{"formula": "amorphous mixed oxide of indium, gallium and zinc in the atomic proportions 2:1:2", "case": "In atom (bonded to 6 O; 2.96 Å from the defect) at an O vacancy holding two H (charge +2; as one H on metal and a hydroxyl; the missing O was bonded to 2 In, 1 Ga and 1 Zn; nearest metals Zn at 1.9 Å, In at 2.2 Å, Ga at 2.4 Å, In at 2.6 Å and Zn at 3.2 Å)", "xc": "LAK on r2SCAN geometries", "remark": "such values missed their lab check, which had only other elements; a learned potential made the glass", "quadrupole coupling C_Q of ¹¹⁵In [MHz]": 143}
{"formula": "C", "sg": "Fd-3m", "case": "vacancy of C next to a vacancy of C, charge +1, spin 1/2, about Cs symmetry, nucleus: C with 3 C at 1.49 to 1.50 Å, 3.07 Å from the atom with the most spin, mean of 2 alike", "xc": "r2SCAN on HSE06 geometries", "remark": "may be spin-contaminated", "net spin on the atom (in its Voronoi cell) [electrons]": 0.361}
{"formula": "12-cation-layer free-standing (100) slab of NaCl-type ZnO (Fm-3m)", "case": "nothing adsorbed on either face", "xc": "r2SCAN+rVV10", "remark": "not checked against measurements", "spacing between cation layers 1 and 2 (counted from the surface, mean of both faces) [Å]": 2.090, "spacing between cation layers 2 and 3 (counted from the surface, mean of both faces) [Å]": 2.142, "spacing between cation layers 3 and 4 (counted from the surface, mean of both faces) [Å]": 2.129, "spacing between cation layers 4 and 5 (counted from the surface, mean of both faces) [Å]": 2.129, "spacing between cation layers 5 and 6 (counted from the surface, mean of both faces) [Å]": 2.130, "spacing between cation layers 6 and 7 (counted from the surface, mean of both faces) [Å]": 2.132}
{"formula": "gas-phase dissociative ionization e⁻ + SiH3(CH2tBu) → SiH2(CH2tBu) + H⁺ + 2 e⁻", "xc": "B2GP-PLYP-D3(BJ)//ωB97X-D3(BJ)", "remark": "not checked against measurements", "thermochemical threshold energy at 0 K [eV]": 17.40}